At the DFT-r2SCAN level, an Al–vacancy defect pair (AlSi–VN) in beta-trisilicon tetranitride (charge 0, on the N site with 3 Si at 1.73 Å, atom: N with 2 Si at 1.69 to 1.70 Å and 1 Al at 1.81 Å, 1.8 Å from the defect) (remark: the vacancy's electrons may be shared out unevenly) shows a Bader charge of N (ground state) of -2.32 e and a change in the Bader charge of N (from the perfect crystal) of -0.01 e.
According to LAK on r2SCAN geometries, an O atom (bonded to 2 In and 2 Zn; 2.88 Å from the defect) at an O vacancy (charge +2; the missing O was bonded to 2 In and 1 Zn; nearest metals In at 2.2 Å, Zn at 2.4 Å, In at 2.4 Å, In at 3.1 Å and Zn at 3.2 Å) in amorphous In-Ga-Zn oxide (In:Ga:Zn = 2:1:1) (remark: such values missed their lab check; a learned potential made the glass) has a quadrupole coupling C_Q of ¹⁷O of -2.34 MHz.
According to RPBE//rev-vdW-DF2, Al(N(CH3)2)(acac)* → Al(acac)* + N(CH3)2* on the Al/Ir-terminated IrAl(110) surface (acac: acetylacetonate) has an activation barrier from the adsorbed reactant of 1.25 eV.
According to harmonic transition-state theory on optB88-vdW//rev-vdW-DF2, MoO2Cl2* → MoO2Cl* + Cl* on the Si-terminated Mo5Si3(110) surface (remark: the same calculation in rev-vdW-DF2 missed its lab check on barriers; the barrier may be too low, as DFT didn't follow the whole path; it probably has a faster way to split) has a log10 of the forward rate constant in s⁻¹ (200 °C) of 8.8, a log10 of the forward rate constant in s⁻¹ (300 °C) of 9.6, a log10 of the forward rate constant in s⁻¹ (400 °C) of 10.2, a log10 of the backward rate constant in s⁻¹ (300 °C, per site at unit coverages) of 2.0 and a log10 of the reaction probability per collision from the gas (300 °C) of 0.0.
According to ωB97X-D3(BJ), the reactant complex of the gas-phase protolysis Pt(acac)2 + N2H4 → Pt(NH2NH)(acac) + Hacac (singlet; Hacac: acetylacetone (enol), acac: acetylacetonate) has a H-O distance (bond that the reaction forms) of 2.25 Å and a H-O Mayer bond order (bond that the reaction forms) of 0.00.
According to DD-PBE0 on HSE06 geometries, N at an interstitial site (N_i) in zinc monoxide (charge +1, spin 1, about Cs symmetry, nucleus: O with 4 Zn at 1.91 to 1.99 Å, 3.75 Å from the atom with the most spin, mean of 2 alike) has an isotropic ¹⁷O hyperfine coupling a of -1.96 MHz, an axial ¹⁷O hyperfine coupling b (A∥ = a + 2b) of -0.72 MHz, a quadrupole coupling eQVzz/h of ¹⁷O of -1.14 MHz and a net spin on the atom (in its Voronoi cell) of 0.007 electrons.
According to ωB97M-V//r2SCAN+rVV10, Si5H12 adsorbed on hydroxylated α-cristobalite SiO2(101) with 4.9 single Si–OH groups per nm² (not dissociated, surface concentration 0.61E14 cm-2) (remark: the same calculation in r2SCAN+rVV10 missed its lab check) has an adsorption energy (negative if bound) of -0.63 eV.
According to rev-vdW-DF2 on r2SCAN+rVV10 geometries, one K atom on a free-standing trigonal-prismatic (1H) MoS2 monolayer with two adjacent S top-bottom pairs missing (remark: the same calculation in r2SCAN+rVV10 missed its lab check) has a binding energy (at its deepest site, against the free atom, positive if bound) of 2.90 eV, an energy relative to the free atom (at the transition state for passing through) of 2.34 eV, an energy relative to an adatom on the pristine sheet (at its deepest site) of -1.29 eV and an energy relative to an adatom on the pristine sheet (at the transition state for passing through) of 3.96 eV.
At the harmonic transition-state theory on rev-vdW-DF2 level, the decomposition of surface-bound MoI3 to surface-bound MoI2 and iodine adatom on Mo(321) (remark: this method missed its lab check on barriers) shows a log10 of the backward rate constant in s⁻¹ (300 °C, per site at unit coverages) of 9.9.
At the r2SCAN-D4//ωB97X-D3(BJ) level, the gas-phase dissociative electron attachment e⁻ + SeHPh → SePh + H⁻ (remark: not checked against measurements) shows a thermochemical threshold energy at 0 K of 2.31 eV.
According to rev-vdW-DF2, the Si-terminated MoSi2(10-11) slab (hexagonal bulk structure) with SiI3OH adsorbed has a O-H bond length within the adsorbate of 0.99 Å, a O-Si bond length within the adsorbate of 1.62 Å and a longest Si-I bond length within the adsorbate of 2.49 Å.
According to HSE06 ΔSCF on r2SCAN geometries, an In atom (with a share of the trapped electrons; neighbours O at 2.09, 2.18, 2.23 and 2.28 Å; nearest metal Zn at 2.81 Å; 1.86 Å from the defect) at an O vacancy (charge 0; the missing O was bonded to 2 In and 1 Zn; nearest metals Zn at 1.6 Å, In at 1.9 Å, In at 1.9 Å, Ga at 3.3 Å and Zn at 3.6 Å) in a-InGaZnO4 (cooling rate 3 K/ps) (remark: not checked against measurements; a learned potential made the glass) has a core-level In 3d binding-energy shift (relative to its element's mean in the defect-free film) of -0.08 eV.
According to PBE0-D3(BJ)//ωB97X-D3(BJ), dissociative electron capture by gaseous V(O)H to give VO + H⁻ (remark: not checked against measurements) has a thermochemical threshold energy at 0 K of 1.72 eV.
At the ωB97M-V/SMD//B3LYP-D4 level, the transition state in the aqueous cleavage of the Hf-O bond of Hf(OH)3-OSi(OH)3 (a cluster model of a silicate of Hf) by OH⁻ (3 further explicit waters, etchant at 1 mol/L, hydrolysis; at this point: Hf-O breaks) shows a Hf-O Wiberg bond order (bond to the leaving group) of 0.04, an intrinsic atomic orbital charge on the central Hf of 1.76 e and an intrinsic atomic orbital charge on the leaving O of -0.92 e.
According to r2SCAN+rVV10, the band of the wag of CH2 bonded to two C (one mode per cell) at the reacting site after the step Si-H* + Si(nPr)(OMe)3 → Si-Si(nPr)(OMe)2* + MeOH on Si(100)-(2×1) with the dangling bond of each dimer atom saturated by H (simulation cell of 1.2 nm²) (remark: the product may have lower forms) has a harmonic wavenumber of 1353 cm-1.
According to DFT-r2SCAN, Ru on the Si site at the (131) twin boundary in C54 TiSi2 (substituting on the most open Si site, one solute atom per 0.73 nm², with a the shortest axis and c the longest) (remark: not checked against measurements) has a segregation energy from a substitutional site in bulk TiSi2 (negative if bound) of -1.44 eV.
According to harmonic transition-state theory on optB88-vdW//rev-vdW-DF2, the surface reaction Mo(NH)(PF3)(ads) → MoN(PF3)(ads) + H(ads) on the Mo/N-terminated (001) plane of β-Mo2N (remark: the same calculation in rev-vdW-DF2 missed its lab check on barriers; the barrier may be far too high, as the path may not begin at the reactant's lowest pose) has a log10 of the forward rate constant in s⁻¹ (200 °C) of -0.2, a log10 of the forward rate constant in s⁻¹ (300 °C) of 2.3, a log10 of the forward rate constant in s⁻¹ (400 °C) of 4.0 and a log10 of the backward rate constant in s⁻¹ (300 °C, per site at unit coverages) of 2.9.
At the LAK level, Heusler LuNi2Sn (#225) (r2SCAN-optimized geometry) shows a product ρλ of resistivity and mean free path (constant mean free path) of 13.9 ×10⁻¹⁶ Ω m².
At the DD-r2SCAN level, an O vacancy defect (VO) in ferroelectric orthorhombic hafnium(IV) oxide (4-coordinate O site, mean O–Hf bond length 2.18 Å, spin-only moments 0 μB (charge 0) and 1 μB (charge -1)) (remark: such values missed their lab check) shows an emission width at 0 K (hole capture at charge -1) of 0.48 eV.
At the DFT (LDA) level, gadolinium-doped wurtzite Al0.75Sc0.25N (16.7% of cation sites) (zero stress, one Al28Sc12Gd8N48 special quasirandom structure (SQS)) (remark: the same calculation in r2SCAN+rVV10 missed its lab check) shows an electromechanical coupling kt² of 21.8 %.
According to harmonic transition-state theory on optB88-vdW//rev-vdW-DF2, AlH(CH3)I* → AlHI* + CH3* on the Al-terminated γ-TiAl (110) surface (remark: the same calculation in rev-vdW-DF2 missed its lab check on barriers) has a log10 of the forward rate constant in s⁻¹ (200 °C) of 8.2, a log10 of the forward rate constant in s⁻¹ (300 °C) of 8.9, a log10 of the forward rate constant in s⁻¹ (400 °C) of 9.5, a log10 of the backward rate constant in s⁻¹ (300 °C, per site at unit coverages) of 11.4 and a log10 of the reaction probability per collision from the gas (300 °C) of 0.0.
According to PW6B95-D3(BJ)//ωB97X-D3(BJ), the reactant complex of the gas-phase insertion Ta(CH3)3Cl2 + SiH2 → Ta(SiH2Cl)(CH3)3Cl (singlet) (remark: not checked against measurements) has an enthalpy at 298 K relative to the separated reactants of -81.8 kJ/mol.
According to DFT-r2SCAN, C at the Σ5 (210)[001] symmetric tilt grain boundary in fcc Ir (most stable interstitial site, one solute atom per 0.83 nm²) (remark: this method missed its lab check) has a segregation energy from an interstitial site in bulk Ir (negative if bound) of -1.70 eV.
According to ωB97X-D3(BJ), gaseous Rh(dmae)2⁻ (singlet, anion of: bis(2-dimethylaminoethoxo)rhodium) has a Hirshfeld charge on the Rh atom of 0.07 e and a Hirshfeld charge on each 2-dimethylaminoethoxo ligand of -0.53 e.
At the LC-ωPBE-D3(BJ)/SMD//B3LYP-D4 level, aqueous-phase silicon–oxygen bond cleavage by HF with participation of H3O⁺ in hydrogen silsesquioxane modeled as the SiH(OSiH3)2–OSiH3 cluster (3 extra explicit H2O, [preassociated etchant] = 1 M, associative mechanism) (remark: this method missed its lab check; in ωB97M-V/SMD it lies below a neighboring minimum, so is no barrier from that side) shows a Gibbs energy of the second transition state relative to the separated reactants (Si-O breaks, 25 °C) of 56.3 kJ/mol.
According to HSE06 on r2SCAN geometries, an O atom (neighbours Ga at 1.81 Å (which has 4 O), Zn at 1.93 Å (4 O), Zn at 1.95 Å (4 O); 3.37 Å from the defect) at an O vacancy holding one H (charge -1; as H on metal; the missing O was bonded to 2 Ga and 1 Zn; nearest metals Zn at 1.6 Å, Ga at 1.8 Å, Zn at 3.0 Å, Ga at 3.2 Å and Zn at 3.3 Å) in amorphous Ga-Zn oxide (Ga:Zn = 1:2) (remark: such values missed their lab check; a learned potential made the glass; metals trap two of the electrons, and in HSE06 such forms are almost never as stable as charge +1) has a quadrupole coupling C_Q of ¹⁷O of 5.90 MHz and a field-gradient asymmetry η of 0.26.
At the B2GP-PLYP-D3(BJ)//ωB97X-D3(BJ) level, gaseous CoOI (name: iodooxocobalt) (remark: not checked against measurements; includes a large, rough spin-orbit shift) shows a vertical ionization energy of 9.72 eV.
At the PBEsol on r2SCAN geometries level, amorphous TaN with one added Sn atom (initially placed in the largest voids and relaxed, averaged over sites) (remark: the same calculation in r2SCAN missed its lab check; a learned potential made the glass; the glass settled further at some sites; single hops understate the barrier to diffusion) shows a barrier of the easiest single hop of 2.51 eV and a solution energy at the easiest hop's saddle (against bulk Sn) of 4.18 eV.
At the B2GP-PLYP-D3(BJ)//ωB97X-D3(BJ) level, the gas-phase ion-pair formation e⁻ + tBuNH2 → CH3C(CH2)(CH3)NH2⁺ (rearranged) + H⁻ + e⁻ (parent molecule: tert-butylamine) (remark: not checked against measurements) shows a thermochemical threshold energy at 0 K of 8.56 eV.
According to B2GP-PLYP-D3(BJ)//ωB97X-D3(BJ), fragmentation of a free LaS molecule into La⁺ + S⁻ by inelastic electron scattering (remark: not checked against measurements; an atom's spin-orbit lowering may be too small) has a thermochemical threshold energy at 0 K of 9.48 eV.
At the RPBE ΔSCF on r2SCAN+rVV10 geometries level, a surface Ru atom (bonded to O, H and 9 Ru; 1.2 Å below the adsorbate-free surface's top heavy atom; one of 3 alike) beside intact adsorbed SiH(NMe2)3 on (2×2)-O_hcp/Ru(0001) at θ_O = 0.25 (θ = 0.99 nm⁻²) (remark: its lab check passed, but had no case like this; at best metastable, as a reacted form is lower) shows a core-level Ru 3d5/2 binding energy (from the Fermi level, calibrated to one measured line) of 279.94 eV and a core-level Ru 3d5/2 binding-energy shift (relative to the substrate's own line) of -0.06 eV.
According to r2SCAN + Landauer transport, the Ir2Si-terminated MnP-type IrSi(101) / 4 atomic planes of hcp Ru(0001) / Ir2Si-terminated MnP-type IrSi(101) junction (aligned leads, parallel close-packed directions, layers given bottom to top with 3, 12 and 3 surface cells, strained no more than 2.8%) (remark: this method missed its lab check on sharp joins of pure metals; an idealized interface; may not be converged; a lower structure may exist) has a specific resistance of 8.00 fΩ m², a mean electron reflection probability of 64.2 % and a Landauer conductance per area of 0.08028 ×10¹⁵ S/m².